| compound | space group | method | result | experiment |
|---|---|---|---|---|
| Hf₃PdSb₇ | Pnma, orthorhombic | r2SCAN | ρ 9.73 g/cm3; energy relative to competing phases 5 meV atom⁻¹; cohesive energy 4.20 eV/atom; DOS at EF 0.29 per eV per atom | - |
| TiO | F-43m | r2SCAN | ρ 5.09 g/cm3; cohesive energy 6.46 eV/atom; DOS at EF 0.387 per eV per atom | TiO (cubic, Fm-3m): cohesive energy 6.42 eV per atom (atomization enthalpy at 298 K, thermochemical cycle); TiO (phase not stated): density 4.88 g/cm³ |